H1 Na4 Sb1 in No. 36 by r²SCAN -> density 2.58 g/cm3, energy relative to competing phases 22 meV atom⁻¹, cohesive energy (E_coh) 1.99 eV atom⁻¹
perovskite lanthanum tungsten nitride by r²SCAN -> magnetic moment 0.0 μB per atom
Cl6 Pt1 S2 in No. 2 by r²SCAN+D4 -> volume per atom 25 Å3/atom
Na4 Pt3 in No. 123 by r²SCAN -> density 8.07 g/cm3, cohesive energy (E_coh) 3.00 eV atom⁻¹, total DOS at the Fermi energy 0.242 per eV per atom
Ba2 O6 Pa1 Sc1 in No. 225, start: r²SCAN by GW (G0W0@r²SCAN) -> calculated energy gap 6.2 eV
As3 Mo3 Na2 in No. 187 by r²SCAN+rVV10 -> E_form -0.4 eV atom⁻¹
Cd3 In1 La1 Se5 in No. 156 by r²SCAN -> calculated minimum direct band gap 1.00 eV
Cs1 O6 Te1 V1 in No. 76 by r²SCAN -> electronic part of the relative permittivity (ε_el) 4.83, min. optical phonon freq. 50 cm⁻¹, highest zone-centre vibrational frequency including the LO shift 912 cm⁻¹, largest principal refractive index 2.22, max. principal BEC of V 8.07 e